According to optB88-vdW//rev-vdW-DF2, the reaction Mo(N(CH3)2)4* + H* → Mo(N(CH3)2)3* + HN(CH3)2* on Mo(110) precovered with 11.4 H per nm² (1.75 nm² cell) (remark: the same calculation in rev-vdW-DF2 missed its lab check on clean surfaces' barriers; the clean surface's cell may differ in width) has a change in transition-state energy from the clean surface, with both energies relative to the gas of 1.03 eV.
At the B2GP-PLYP-D3(BJ)//ωB97X-D3(BJ) level, the gas-phase EI fragmentation pathway CCl2Br2 + e⁻ → CClBr2 + Cl⁺ + 2e⁻ (remark: this method's mean absolute error is over its lab check's limit) shows a reaction threshold energy from thermochemistry at 0 K of 15.71 eV.